Computed values

At the DFT (r2SCAN) level, SrC6 (space group Pm-3m) (remark: doubtful) shows a density of states within about 0.2 eV of the Fermi level of 0.440 states/eV per atom.

At the AM05 level, Al6Cu2NiPt (space group P3m1) ((0001) plane strained biaxially by +1%, remaining dimensions unchanged) shows a density of states within about 0.2 eV of the Fermi level of 0.197 states/eV per atom.

At the HSE12 level, SnTe (space group Pm-3m) shows a density of states within about 0.2 eV of the Fermi level of 0.482 states/eV per atom and a mean Fermi velocity of 8.984 10⁵ m/s.

At the hybrid DFT (HSE06) level, Al3Ni4W (space group I4/mmm) shows a density of states within about 0.2 eV of the Fermi level of 0.336 states/eV per atom.

At the revTPSS level, Ir2Cu3Al3 (space group P3m1) shows a density of states within about 0.2 eV of the Fermi level of 0.341 states/eV per atom.

According to DFT (LDA), ZnP2 (space group R3m) has a density of states within about 0.2 eV of the Fermi level of 0.301 states/eV per atom and a mean Fermi velocity of 9.970 10⁵ m/s.

According to HISS, NiRhVTa5 (space group Pmm2) has a density of states within about 0.2 eV of the Fermi level of 0.513 states/eV per atom.

According to N12, Pb2Ba3Si2 (space group Immm) has a density of states within about 0.2 eV of the Fermi level of 0.807 states/eV per atom.

At the BLYP level, Cu2Ru (space group P-3m1) (lattice fixed to that of NiCu2) shows a density of states within about 0.2 eV of the Fermi level of 0.806 states/eV per atom and a mean Fermi velocity of 4.551 10⁵ m/s.

At the hybrid DFT (HSE06) level, Sn4HgPt2 (space group R-3m) shows a density of states within about 0.2 eV of the Fermi level of 0.295 states/eV per atom.

According to PBEsol+SOC, Zr4FeCu3 (space group P4/mmm) has a density of states within about 0.2 eV of the Fermi level of 1.138 states/eV per atom, a largest spin moment on one atom of 1.042 μB and a largest orbital moment on one atom, in size of 0.028 μB.

According to rVV10, HfV3CN3 (space group P4/mmm) (lattice fixed to that of Ti3HfCN3) (remark: doubtful) has a density of states within about 0.2 eV of the Fermi level of 0.883 states/eV per atom, a spin polarisation near the Fermi level of -1.11 % and a largest spin moment on one atom of 1.236 μB.

At the OFR2 level, NbW2Pt2Al4 (space group C222) (at 8 GPa) (remark: doubtful: the average over energy may be far from the value at the Fermi level itself, and can even change the other way) shows a density of states within about 0.2 eV of the Fermi level of 0.665 states/eV per atom.

According to DFT-PBEsol, Ti2Ta (space group Cmmm) has a density of states within about 0.2 eV of the Fermi level of 1.963 states/eV per atom.

According to DFT (LDA), CeAsSb (space group P4/nmm) (remark: doubtful) has a density of states within about 0.2 eV of the Fermi level of 0.886 states/eV per atom.

According to hybrid DFT (HSE06), Pb2In6Ba (space group P4/mmm) has a density of states within about 0.2 eV of the Fermi level of 0.484 states/eV per atom.

According to hybrid DFT (HSE06), Ti3Sb (space group Cmcm) has a density of states within about 0.2 eV of the Fermi level of 0.717 states/eV per atom.

At the DFT-PBEsol level, Pd4Ni3Fe2 (space group C2/m) shows a density of states within about 0.2 eV of the Fermi level of 1.010 states/eV per atom, a spin polarisation near the Fermi level of -69.02 % and a largest spin moment on one atom of 3.063 μB.

At the HSE12 level, Ga4Ni2HfLu (space group Amm2) shows a density of states within about 0.2 eV of the Fermi level of 0.146 states/eV per atom.

At the DFT (r2SCAN) level, ordered Hf0.8Zr0.2Co (space group P4/mmm) (remark: doubtful) shows a density of states within about 0.2 eV of the Fermi level of 0.467 states/eV per atom and a spin polarisation near the Fermi level of 68.56 %.

According to DFT-PBEsol, Cu3NiCo (space group Imm2) (under 20 GPa pressure) has a density of states within about 0.2 eV of the Fermi level of 0.917 states/eV per atom, a spin polarisation near the Fermi level of -58.90 % and a largest spin moment on one atom of 1.432 μB.

According to PBEsol+SOC, CoCr2 (space group Fd-3m) has a density of states within about 0.2 eV of the Fermi level of 1.075 states/eV per atom.

At the GAM level, Pd3Se4 (space group C2/m) (-1.5% [100] uniaxial strain, lateral dimensions fixed) shows a density of states within about 0.2 eV of the Fermi level of 0.477 states/eV per atom.

At the DFT (LDA) level, Fe3CaO4 (space group Pm-3m) (all spins aligned parallel) shows a density of states within about 0.2 eV of the Fermi level of 0.698 states/eV per atom, a spin polarisation near the Fermi level of -89.64 % and a largest spin moment on one atom of 3.380 μB.